DFT results

Ir2InSn (P4/mmm); PBEsol; ΔHf 0.0 eV atom⁻¹
Sr2Mg3O5 (Immm); PBEsol; G_VRH 63.21 GPa; modulus of elasticity (Hill average) 159.4 GPa; Poisson's ratio (Hill) 0.261; longitudinal sound velocity vl (polycrystalline) 6.777 km/s; polycrystalline shear wave velocity 3.854 km/s
RbMgTlF4 (I4mm); SevenNet-l3i5 (machine-learned potential); G_VRH 16.05 GPa; modulus of elasticity (Hill average) 41.27 GPa; stiffness matrix element C11 72.48 GPa; stiffness matrix element C12 26.06 GPa; stiffness matrix element C13 17.86 GPa; stiffness matrix element C33 37.77 GPa
Rh2PdZn3 (P4/mmm), +1% biaxial strain in the (100) plane; r2SCAN; lowest ω_opt(Γ) (< 0 if imaginary) 101.7 cm-1
Mg5TiAl2 (C222); PBEsol; DOS within ~0.4 eV of EF 0.684 states/eV per atom; spin polarization near EF 5.63 %; G_VRH 22.21 GPa; modulus of elasticity (Hill average) 58.58 GPa; largest normal-mode wavenumber at the simulation cell's Brillouin-zone center 298.9 cm-1; maximum atom-resolved spin moment 0.741 μ_B
LiIn2SbTe2 (I-4m2), (110)-plane biaxial strain: +1.5%; HSE06; (110) out-of-plane strain -1.559 %
BaFeRhP2 (I-4m2), uniaxial strain ε = +1% along [001]; PET-OMat-S (machine-learned potential); atomic volume 19 Å3/atom
Hf2RuCu (Fm-3m); PBEsol; lowest ω_opt(Γ) (< 0 if imaginary) 118.5 cm-1
NaBaAlH6 (F-43m); rSCAN; atomic volume 13 Å3/atom
ScIn2AlO6 (C2/m); HSE06; lattice constant a 9.274 Å; cell length b 5.459 Å; lattice parameter c 5.173 Å; density ρ 5.984 g/cm³; ⟨dNN⟩ 1.959 Å; conventional unit-cell parameter β 122.6 degrees
Cr7Ge (Pm-3), (001)-plane biaxial strain: +0.5%; r2SCAN; density ρ 7.721 g/cm³; ⟨dNN⟩ 2.312 Å; smallest first-neighbour distance of chromium 2.228 Å; longest center-to-vertex distance in the Cr coordination polyhedron 2.788 Å; (001) out-of-plane strain -0.274 %
MgYPt4 (F-43m), at the lattice parameters of MgYNi4; PBEsol; ⟨dNN⟩ 2.575 Å; ⟨dNN⟩ (Pt site, 6-fold coordination) 2.441 Å